We ran HSEsol on YAg3Se3 (space group R-3) and found that its calculated band gap is 1.6 eV. We ran HSE06+D3 on tetragonal InAl₄Bi₂Sb₃ (space group No. 119) and found that its calculated band gap is 1.2 eV. We ran DD-r²SCANH on orthorhombic Be₂B₂O₅ (space group No. 36) and found that its calculated band gap is 10.9 eV. We ran hybrid DFT (HSE06) on orthorhombic Rb₂Mn₃Te₄ (space group No. 72) and found that its calculated band gap is 2.8 eV. We ran G0W0 with spin-orbit coupling on LiBSe2 (space group I-42d) and found that its calculated band gap is 3.3 eV. We ran r²SCAN+rVV10 on cubic HfNiGe (space group No. 216) and found that its calculated band gap is 0.7 eV. When rhombohedral Sm₆MoO₁₂ (space group No. 148) is calculated with hybrid DFT (HSE06) (remark: 4f levels left out), the calculated band gap is 3.5 eV. When orthorhombic InSi₂P (space group No. 31) is calculated with DD-RSH-CAM with spin-orbit coupling, the calculated band gap is 1.3 eV. When rhombohedral Tc₇H (space group No. 148) is calculated with DFT (r2SCAN), the calculated band gap is 0.0 eV. When LaGaN2 (space group P212121) is calculated with hybrid DFT (HSE06), the calculated band gap is 3.2 eV. We ran hybrid DFT (HSE06) on orthorhombic ZnAlAsSe (space group No. 25) and found that its calculated band gap is 1.9 eV. When triclinic ScTeSe (space group No. 2) is calculated with hybrid DFT (HSE06), the calculated band gap is 0.7 eV.